Computed values

When (La, Ga) co-substituted perovskite CaTiO$_3$ (2 La on Ca sites and 2 Ga on Ti sites per 8 formula units) (1 SQS cell, stress = 0) is calculated with r2SCAN+rVV10 (remark: not checked against measurements; the perovskite cell's tilts and polarity may come from its cation order), the ΔE vs. 0.75 CaTiO$_3$ (perovskite) + 0.25 LaGaO$_3$ (perovskite) is 31.9 meV per formula unit.